Calculated properties

| Crystal | Space group | Case | Theory | Calculated largest spacing between adjacent energy levels near the Fermi level [eV] | Calculated electronic gap between occupied and empty levels [eV] |
|---|---|---|---|---|---|
| ordered Sc₀.₁₂₅In₀.₈₇₅N | #12 | oxygen-for-nitrogen substitution (ON) (site 1 of 4), 1/16 substitution | hybrid DFT (HSE06) | 0.951 | 0.000 |